Formula; Symmetry; Theory; Volume per atom [Å³/atom]
Fe2EuLaO6; Pmn2_1; r2SCAN+U; 11.9